First-principles data

GW (G0W0@PBE) gives wurtzite aluminum nitride ([0001]–[1-100] shear strain: +0.75%) a calculated smallest direct gap of 5.784 eV. Measurements on unstrained AlN (wurtzite, P63mc) find a band gap of 6.2 eV (298 K).